formula, space group, theory, result
AgAuC4S4O12F12, "C2/c, No. 15", HSE, calculated energy band gap 2.00 eV
CsPu3F9, P-6m2, r²SCAN+U, magnetization M 0.00 μ_B/atom
NbFeRuPt, "Pmmm, No. 47", r²SCAN, mean Nb Bader volume 12.3 Å^3; mean Fe Bader volume 11.0 Å^3; mean Ru Bader volume 16.1 Å^3; mean Pt Bader volume 18.9 Å^3
CsK3As2O5, "Cm, No. 8", r²SCAN, principal component of the electric field gradient at the cesium site 15.3 ×10²¹ V/m²; cesium electric field gradient (EFG) asymmetry parameter 0.22; magnitude of CQ(Cs) 1.27 MHz; highest zero-field quadrupole resonance frequency of the Cs nuclei 0.271 MHz
Cs2Ce(PO4)2, "P-3m1, No. 164", r²SCAN with spin–orbit coupling, spin splitting of the valence band 0.00 meV; VB spin-splitting coefficient α 0.00 eV Å; conduction-band spin splitting 0.00 meV; CB spin-splitting coefficient α 0.00 eV Å
BaNb3S6, "P6_3/mcm, No. 193", r²SCAN, real dielectric function ε1(633 nm) 12; ε2 at 633 nm 3.1
SrCaAg3, "Cmcm, No. 63", r²SCAN, real dielectric function ε1(633 nm) -10; ε2 at 633 nm 10
NbCoB, P-62m, r²SCAN, resistivity–mean free path product along the worst axis 53.3 ×10⁻¹⁶ Ω m²